Calculated properties

Ta3Ir2Si3 (Cmcm) by a learned potential, which relaxed it where DFT didn't → volume, as a learned potential alone relaxes it 14.88 Å³ per atom, formation energy, as a learned potential alone relaxes it -0.673 eV per atom, energy above rivals, as a learned potential alone relaxes it 104 meV per atom
Ta5NiH4 (P-4m2) by a learned potential, which relaxed it where DFT didn't → volume, as a learned potential alone relaxes it 11.08 Å³ per atom, formation energy, as a learned potential alone relaxes it -0.097 eV per atom, energy above rivals, as a learned potential alone relaxes it 123 meV per atom
MgPd4In2Si (P4/mmm) by a learned potential, which relaxed it where DFT didn't → volume, as a learned potential alone relaxes it 15.49 Å³ per atom, formation energy, as a learned potential alone relaxes it -0.640 eV per atom, energy above rivals, as a learned potential alone relaxes it 42 meV per atom
Pm2Ge3Te5Br2 (Imm2) by a learned potential, which relaxed it where DFT didn't → volume, as a learned potential alone relaxes it 31.22 Å³ per atom, formation energy, as a learned potential alone relaxes it -0.884 eV per atom, energy above rivals, as a learned potential alone relaxes it 101 meV per atom
LiCdIn2 (I4/mmm) by the learned potential PET-MAD, at its own relaxed structure and not DFT's → volume, as a learned potential alone relaxes it 21.68 Å³ per atom, formation energy, as a learned potential alone relaxes it -0.189 eV per atom, energy above rivals, as a learned potential alone relaxes it 9 meV per atom
Sc2Pd2Bi (P-3m1) by the learned potential PET-MAD, at its own relaxed structure and not DFT's → volume, as a learned potential alone relaxes it 20.58 Å³ per atom, formation energy, as a learned potential alone relaxes it -0.843 eV per atom, energy above rivals, as a learned potential alone relaxes it 84 meV per atom
TlRhO3 (R3c) by a learned potential, which relaxed it where DFT didn't → volume, as a learned potential alone relaxes it 11.45 Å³ per atom, formation energy, as a learned potential alone relaxes it -0.836 eV per atom, energy above rivals, as a learned potential alone relaxes it 32 meV per atom
K2TlCoO4 (P2/c) by a learned potential, which relaxed it where DFT didn't → volume, as a learned potential alone relaxes it 13.10 Å³ per atom, formation energy, as a learned potential alone relaxes it -1.267 eV per atom, energy above rivals, as a learned potential alone relaxes it 88 meV per atom
La2Lu4PdAg2 (I4/mmm) by a learned potential, which relaxed it where DFT didn't → volume, as a learned potential alone relaxes it 25.43 Å³ per atom, formation energy, as a learned potential alone relaxes it -0.322 eV per atom, energy above rivals, as a learned potential alone relaxes it 35 meV per atom
AuSnSe (P213) by the learned potential PET-MAD, at its own relaxed structure and not DFT's → volume, as a learned potential alone relaxes it 23.68 Å³ per atom, formation energy, as a learned potential alone relaxes it -0.284 eV per atom, energy above rivals, as a learned potential alone relaxes it 19 meV per atom
Li7CaCu (P4/mmm) by a learned potential, which relaxed it where DFT didn't → volume, as a learned potential alone relaxes it 20.94 Å³ per atom, formation energy, as a learned potential alone relaxes it 0.054 eV per atom, energy above rivals, as a learned potential alone relaxes it 74 meV per atom
scandium monoboride (P63/mmc) by a learned potential, which relaxed it where DFT didn't → volume, as a learned potential alone relaxes it 13.54 Å³ per atom, formation energy, as a learned potential alone relaxes it -0.636 eV per atom, energy above rivals, as a learned potential alone relaxes it 29 meV per atom